First-principles data

Calculations on the reaction O-H* + Ru(EtCp)2 → O-Ru(EtCp)* + EtCpH (Ru(EtCp)2 = bis(ethylcyclopentadienyl)ruthenium) at a full inhibitor layer of bis(dimethylamino)dimethylsilane (bound by SiMe2(NMe2)2 + H* → SiC4H12N* + C2H7N; 2.1 per nm²) on OH-terminated amorphous SiO2 (4.1 OH nm⁻²) (1.45 nm² cell, gas at 10 Pa) with transition-state theory on r²SCAN+rVV10 (remark: not checked against measurements; one patch of a glass that a learned potential made; the slab has a lower form; with estimated vibrations) yield a log10(k_des/s⁻¹) of the gaseous product at 250 °C of 12.8 and a log10 of the reactive sticking coefficient at 250 °C of -30.1.